HSE06 gives interstitial B near the interface of HfO2/SiO2 on Si(001) (model 2) (0.0 Å into the amorphous SiO2 from interface 3, the second interface of SiO2 with HfO2, bonded to 2 O at charge +3, bonded to 2 Hf + 1 O at charge -1) (remark: one site in one model; one charge is only metastable; includes a wider rearrangement of the stack; the defect moves or rebonds away from this site; not converged with the cell's size; its depth differs with its charge; this method missed its lab check) a transition level above valence band of Si (+3/+1) of -0.81 eV, a transition level below conduction band of Si (+3/+1) of 1.94 eV, a transition level above valence band of amorphous HfO2 (+3/+1) of 1.94 eV, a transition level below conduction band of amorphous HfO2 (+3/+1) of 3.62 eV, a transition level above valence band of amorphous SiO2 (+3/+1) of 2.77 eV and a transition level below conduction band of amorphous SiO2 (+3/+1) of 4.70 eV.